Calculated properties

formula  space group  system  functional  remark  result
oxidation of the Ge-Si linkage of the cluster Ge(OH)3-SiH3, modelling SiGe, by aqueous CH₃COOOH in the presence of HF  -  3 further explicit waters, etchant at 1 mol/L, its parts already together, multistep oxidation  r2SCAN-D4/SMD//B3LYP-D4  this method missed its lab check  Gibbs energy of the ninth transition state relative to the separated reactants (Ge-O forms, O-O breaks and 3 H transfers, 25 °C) -3.4 kJ/mol; ΔG of the product complex vs. separated reactants (25 °C) -442.8 kJ mol⁻¹
amorphous In-Ga-Zn-O (In:Ga:Zn = 2:3:1)  -  Zn atom (bonded to 4 O; 2.97 Å from the defect) at an O vacancy (charge +2; the missing O was bonded to 2 In and 1 Ga; nearest metals In at 1.7 Å, Ga at 2.1 Å, In at 2.5 Å, Ga at 2.8 Å and Zn at 3.0 Å)  r2SCAN  not checked against measurements; a learned potential made the glass; includes a lasting rearrangement of the glass; without the cell's charged background, about 0.2 eV higher per unit of positive charge; with the core hole its sign may differ  initial-state contribution to the Zn 1s binding energy shift from the average over Zn atoms in the defect-free film 0.85 eV; initial-state ΔBE(Zn 1s) vs. the same atom without the defect 0.71 eV
O out-diffusion at the Al/Ru-terminated RuAl(110) surface  -  1.3 O atoms/nm², from its most stable site up to 2.15 Å deep to that on the surface  RPBE on rescaled rev-vdW-DF2 geometries  not checked against measurements  overall ΔE‡ (no ZPE correction) 0.00 eV
a-InGaO (In:Ga = 1:1)  -  In atom (bonded to 6 O at 2.12 to 2.31 Å), defect-free, quenched sample 8  LAK on r2SCAN geometries  such values missed their lab check, which had only other elements; a learned potential made the glass  C_Q (e²qQ/h) of ¹¹⁵In -203 MHz
anatase (titania)  -  substitutional yttrium on the titanium site, net spin 2 μB at charge +1 and 1 μB at charge 0  DD-r2SCAN  the same atoms are lower as another defect; such values missed their lab check  accepting-mode phonon energy ħΩ for charge state +1, along the +1/0 configuration coordinate 36 meV; E(q = 0, Req of q = +1) − E(q = 0, Req of q = 0) 1.56 eV; Huang–Rhys factor for lattice relaxation after the charge-state change +1 → 0, evaluated in charge state 0 36; accepting-mode phonon energy ħΩ for charge state 0, along the +1/0 configuration coordinate 39 meV; emission linewidth at 0 K for electron capture by the +1 charge state 0.60 eV
Al3Ru2  I4/mmm, no. 139  substitutional tungsten on the ruthenium site  r2SCAN  not checked against measurements  solution energy of W relative to bulk W and bulk Ru 2.52 eV
GaSb  F-43m  in tension along [210], other stresses relaxed  r2SCAN  -  lateral strain ε_lat parallel to [001] at 15% axial extension -6.0 %; lateral strain ε_lat parallel to [001] at 17.5% axial extension -7.4 %; lateral strain ε_lat parallel to [001] at 20% axial extension -8.9 %; lateral strain ε_lat parallel to [001] at 22.5% axial extension -11.4 %; lateral strain ε_lat parallel to [001] at 25% axial extension -14.0 %; lateral strain ε_lat parallel to [001] at 27.5% axial extension -17.4 %
hydroxylated monoclinic HfO2(-111) slab carrying 2.3 terminal OH groups, 2.3 bridging OH groups and 2.3 H2O molecules per square nanometer of surface  -  C atom (bonded to 2 C and N) of intact adsorbed aniline, coverage 0.76 per nm²  r2SCAN on r2SCAN+rVV10 geometries  -  ground-state q_Bader(C) 0.28 e; C Bader charge (core-hole state, incl. hole charge) -0.87 e; extra electrons in the adsorbate's Bader volumes with the core hole relative to the ground state (overestimate of charge transfer) 0.11
reaction Co(tmeda)Cl2(g) + 2/3 Al(CH3)3(g) → Co(s) + 2/3 AlCl3(g) + CH3N(CH3)CHCHN(CH3)CH3(g) + 2 CH4(g)  -  tmeda: tetramethylethylenediamine  ωB97M(2) with measured sublimation enthalpies  the same calculation in ωB97M-V missed its lab check  change in enthalpy on reaction, ΔH, at 298 K -0.62 eV
Si0.5Ge0.5(100)-(2×1), with one Cl on each dimer atom  -  etch step (*Ge)(*Si)GeCl2 + Cl(g) → (*Si)GeCl3 + *Ge• (Cl• breaking the Ge-Ge back bond; once the site has reacted with 1 Cl2), at a site where one Ge atom starts bonded to Cl at 2.18, Cl at 2.27, Si at 2.44, Ge at 2.53 Å, 1.22 nm² cell  RPBE//r2SCAN+rVV10  r2SCAN+rVV10 missed its lab check on barriers; includes the strain of a crowded layer; one random arrangement of the alloy; semilocal DFT tends to lower or remove radicals' barriers; the saddle may be that of another motion; without the halogen atom's spin-orbit coupling  transition-state energy vs. reactants at infinite separation 0.12 eV
Al(CH3)3 on Mo(110) with 4.5 preadsorbed N(CH3)2 per nm²  -  1.12 nm² cell  rev-vdW-DF2  -  net charge of the adsorbed species by Bader analysis -0.01 e; work-function difference between the surface with and without the adsorbate 0.15 eV; highest-frequency harmonic mode of the adsorbate 3005 cm-1
hydrogenated amorphous silicon, with 10% H (modelled as H12Si108)  -  reaction Si-Si + HCl → Si-Cl + H-Si of one molecule with one Si-Si bond, at one 2.33 Å bond picked for a low transition state, with the attacked Si bonded to 4 Si, and the leaving Si to 4 Si at angles of 89°, 111° and 134° to the bond  r2SCAN+rVV10  barely checked against measurements; a learned potential made the glass; other bonds change too; probably about 0.2 eV too low, to judge by coupled cluster on molecules  transition-state energy above the molecule's lowest state beside the bond 0.60 eV
I-covered Rh(100) at a coverage of 0.9 I atoms/nm², starting from the clean surface  -  1.15 nm² cell  rev-vdW-DF2//r2SCAN+rVV10  r2SCAN+rVV10 missed its lab check on level shifts  surface work function 5.06 eV; shift in work function (ΔΦ) caused by the surface modification -0.31 eV
am-SiO2 with a surface OH concentration of 4.1 per nm²  -  Ti atom (in a molecule with no bond to the surface; bonded to 4 Br) of intact adsorbed TiBr4, coverage 0.69 per nm²  r2SCAN ΔSCF on r2SCAN+rVV10 geometries  not checked against measurements; one small patch, and a learned potential made the glass; the surface is metastable, as it has a lower form; less sure for a transition metal in a compound  Ti 2p3/2 chemical shift referenced to the titanium atom bonded to 4 Br in the free TiBr4 molecule -0.64 eV; Ti 2p3/2 initial-state shift vs. Ti bound to 4 Br in TiBr4(g) 0.12 eV; final-state contribution to the Ti 2p3/2 core-level shift relative to Ti bonded to 4 Br in gas-phase TiBr4 -0.76 eV
a-InGaO (In:Ga = 1:2)  -  O atom (bonded to 1 In and 2 Ga; 3.09 Å from the defect) at interstitial H (charge -1; as H on metal; nearest metals Ga at 1.5 Å, Ga at 2.8 Å, Ga at 3.0 Å, Ga at 3.3 Å and In at 3.4 Å)  LAK on r2SCAN geometries  such values missed their lab check; a learned potential made the glass; usually not the lowest form at this charge  C_Q(¹⁷O) 4.49 MHz
In2O3 in the amorphous phase  -  O atom (bonded to 4 In; 2.59 Å from the defect) at an O vacancy holding one H (charge +1; as H on metal; the missing O was bonded to 4 In; nearest metals In at 2.3 Å, In at 2.4 Å, In at 2.5 Å, In at 2.5 Å and In at 3.0 Å)  HSE06 on r2SCAN geometries  such values missed their lab check; a learned potential made the glass  C_Q(¹⁷O) -3.36 MHz